Task: estimate the LDA result for cubic Cl₆CsSnTl (space group F4̄3m) (remark: doubtful: the cell and its end members may not have kept one structure).
Answer: energy relative to the composition-weighted average of Tl₂SnCl₆ and Cs₂SnCl₆ in their Fm3̄m forms 6.457 meV/atom